Calculated properties

Within rev-vdW-DF2, the reaction SiCH3* → CH3* + Si* on Ru(0001) (remark: this method missed its lab check) is found to have an activation energy (E$_{a}$) relative to the adsorbed reactant state of 1.11 eV.
Within RPBE//r²SCAN+rVV10, the etch step (*Ge)(*GeH)2GeH + HF(g) + H2O(g) → (*Ge)(*GeH)GeHF + *GeH2 + H2O(g) (HF breaking the Ge-Ge chain bond, with H2O as the proton's relay) on slab of Ge(110) whose top-layer atoms are each capped with one H (1.36 nm² surface cell) (remark: not checked against measurements) is found to have a simultaneous adsorption energy of both reactant molecules (below zero when bound) of -0.27 eV, an E$_{rxn}$ (non-interacting products minus non-interacting reactants) of 1.00 eV, a ΔE (separated reactants → adsorbed products) of 0.96 eV and an E$_{des}$ of the gaseous product of 0.04 eV.
germanium-doped wurtzite GaN (12.5% of the cation sites) with 4.17% compensating cation vacancies (cell and ions relaxed to zero stress, single Ga$_{40}$Ge$_{6}$N$_{48}$ SQS cell) was studied in r²SCAN+rVV10 (remark: the same calculation in HSE06 missed its lab check), where its theoretical E$_{g}$ (counting any defect levels) equals 1.24 eV.
CH$_{3}$CH$_{2}$CH adsorption on Ni-terminated δ-Ni$_{2}$Si(100), axes ordered b < a < c was studied in optB88-vdW//rev-vdW-DF2 (remark: the same calculation in rev-vdW-DF2 missed its lab check), where its E$_{form}$ using CH$_{4}$ gas and H$_{2}$ gas as references equals 1.99 eV.
Within r²SCAN+rVV10, ZrCp(NMe2)3 adsorbed on hydroxylated α-Al2O3(0001), with 15.3 bridging OH per nm² (associative (non-dissociative) adsorption at 0.73 nm⁻²) is found to have a min. d(H···N), H-bond with surface O-H as the donor of 2.23 Å, a largest change in Zr–C bond distance upon adsorption of -0.053 Å, a largest change in Zr–N bond distance upon adsorption of 0.046 Å and a largest change in C–N bond distance upon adsorption of 0.014 Å.
gaseous MeSO3H (name: methanesulfonic acid) was studied in PBE0-D3(BJ)//ωB97X-D3(BJ) (remark: not checked against measurements), where its adiabatic electron affinity (anion is a weakly bound complex of fragments) equals -0.01 eV and its negative-ion vertical detachment energy (ion made up of loosely held fragments) equals 3.81 eV.
InGaZnO4 (R3m) with Ge on 6.25% of the Ga sites (7.7×10²⁰ cm⁻³) (crystal with Ga and Zn in separate layers, periodic array of neutral dopants, at the undoped r2SCAN lattice, no spin-orbit coupling) was studied in TASK on r²SCAN geometries (remark: not checked against measurements), where its band velocity at the Fermi surface normalized to the undoped band's (corrected for the dopant array's band folding) equals 1.01, its Bloch character of the unfolded band at the Fermi energy equals 97 %, its Ge character of the band at the Fermi surface equals 2.9 % and its projection of the pristine host band onto the atom the dopant replaces, at the Fermi surface equals 1.1 %.
the gas-phase reaction As(NMe2)3 + H2O → As(NMe2)2(OH) + HNMe2 was studied in transition-state theory on CCSD(T)//PBE0-D3(BJ) (remark: not checked against measurements; the barrier from the reactants' complex may be much higher), where its log10 k$_{eff}$ (s⁻¹) per molecule at 100 Pa co-reactant pressure and 200 °C equals -6.6, its log10 k$_{eff}$ (s⁻¹) per molecule at 100 Pa co-reactant pressure and 300 °C equals -5.0 and its log10 k$_{eff}$ (s⁻¹) per molecule at 100 Pa co-reactant pressure and 400 °C equals -3.9.
Within r²SCAN + a Boltzmann size-effect model, CsCl-type RhMg ((001) single crystal, in-plane transport perpendicular to [100], fully diffuse surface scattering (p = 0)) (remark: not checked against measurements; its bulk resistivity comes from a calculation that missed its lab check) is found to have a resistivity at 295 K for a film thickness of 5 nm of 10.9 micro-ohm cm, a resistivity at 295 K for a film thickness of 10 nm of 7.68 micro-ohm cm and a resistivity at 295 K for a film thickness of 20 nm of 5.91 micro-ohm cm.
Within DD-RSH-CAM, a $\mathrm{Mn_{Si}}$ center in β-Si$_{3}$N$_{4}$ (remark: less sure for a partly filled d or f shell; this method missed its lab check) is found to have a (+/0) level relative to the valence band maximum of 0.73 eV, a (+/0) level's depth below the conduction band minimum of 6.15 eV, a (0/-) level relative to the valence band maximum of 1.33 eV, a (0/-) level's depth below the conduction band minimum of 5.55 eV, a (-/2-) level relative to the valence band maximum of 3.03 eV and a (-/2-) level's depth below the conduction band minimum of 3.86 eV.
the gas-phase dissociation (SiCl3)2O⁺ → SiCl3OSiCl2 + Cl⁺ (parent molecule: hexachlorodisiloxane) was studied in ωB97M-V//ωB97X-D3(BJ) (remark: not checked against measurements), where its ΔE$_{diss}$(0 K) equals 7.00 eV.
Within rev-vdW-DF2, the reaction Ti(NH2)Br2* → Ti(NH)Br2* + H* on N/Ti-terminated TiN(100) is found to have a N-H separation at the saddle point for the dissociating bond of 1.39 Å, a TS imaginary mode frequency with a frozen slab (absolute value) of 1265 cm⁻¹, a transition-state net Bader charge of the adsorbate of -0.18 e and a ΔE$_{ZPE}$‡ for the forward reaction of -0.16 eV.
Within LAK on r²SCAN geometries, an O atom (bonded to 2 In and 1 Ga; to 3 In and 1 Ga without the defect; 2.33 Å from the defect) at interstitial H (charge -1; as a hydroxyl; nearest metals Zn at 2.4 Å, Ga at 2.5 Å, In at 2.5 Å, In at 2.8 Å and Ga at 3.2 Å) in low-density amorphous InGaZnO$_{4}$ (5.53 g/cm³) (remark: such values missed their lab check; a learned potential made the glass; metals trap two of the electrons, and in HSE06 such forms are almost never as stable as charge +1; includes a lasting rearrangement of the glass) is found to have a NQCC C_Q for ¹⁷O of 2.39 MHz.
Within LAK + Boltzmann transport with a constant mean free path, GeP$_{3}$ (R$\bar{3}$m) (geometry optimized at the r²SCAN level) (remark: the same calculation in r2SCAN missed its lab check) is found to have a 295 K ordinary Hall coeff. (low field, B along a, − for electrons, + for holes) of -2.33 ×10⁻¹⁰ m³/C, an ordinary Hall resistivity per unit field ρ$_{H}$/B at 295 K for weak B along c (negative for electron-like conduction) of -2.00 ×10⁻¹⁰ m³/C and a low-field ordinary Hall constant at 295 K, averaged over field directions (positive if hole-like) of -2.22 ×10⁻¹⁰ m³/C.
Within LAK on r²SCAN geometries, a Zn atom (bonded to 4 O; 3.50 Å from the defect) at an O vacancy holding one H (charge -1; as H on metal; the missing O was bonded to 2 In and 2 Zn; nearest metals In at 1.6 Å, In at 1.9 Å, In at 2.5 Å, Zn at 2.5 Å and Zn at 2.8 Å) in amorphous InGaZnO_x (In/Ga/Zn molar ratio 5/1/6) (remark: such values missed their lab check; a learned potential made the glass; it may ionize in a larger cell; metals trap two of the electrons, and in HSE06 such forms are almost never as stable as charge +1; includes a lasting rearrangement of the glass; the sign means little, as η is near 1) is found to have a ⁶⁷Zn C_Q of 10.7 MHz.
Within r²SCAN, w-GaN:Lu with Lu at 8.33% of cation sites (ε = +2% (biaxial), (0001) film, Ga$_{44}$Lu$_{4}$N$_{48}$ SQS supercell, collective wurtzite-to-wurtzite inversion via the layered-hexagonal geometry) (remark: not checked against measurements) is found to have a barrier height for polarization switching of 419.6 meV per formula unit, an energy of the switched state relative to the initial state, with the dopant sites unchanged of 0.1 meV per formula unit and a switched charge density along c divided by two (P$_{s}$) of 120.3 μC cm⁻².